Compound, Space group, Case, Functional, Remark, Result
Sc4HfSiN4, R-3m, -, r2SCAN, -, density 5.72 g/cm³; cohesive energy 6.45 eV/atom; states at Fermi level 0.228 per eV per atom
AcPdSi3, I4mm, -, r2SCAN, -, volume 19.3 Å³/atom
Ba5Ga5Sb, P-6m2, (0001) surface, r2SCAN, "on the Ba side of (0001), next to Ba and Ga", barrier to splitting gaseous H2 in r2SCAN 0.227 eV; energy of H2's fragments side by side in r2SCAN -0.36 eV; transition-state energy for splitting H2 in r2SCAN 0.23 eV
Cd2Zn2TeSe3, C2, -, HSE06+D3, -, net magnetic moment 0.00 μB/atom
LiAlGeS4, I-4, -, HSE06, -, calculated least direct gap 4.18 eV; calculated band gap with spin-orbit coupling 3.74 eV
TiTa3Nb2, Cmmm, -, PBEsol, -, shear modulus 45 GPa; Young's modulus 124 GPa
In2Te2S, Imm2, -, HSEsol, -, net magnetic moment 0.00 μB/atom
CuAlCl4, P-42c, -, r2SCAN, -, net magnetic moment 0.00 μB/atom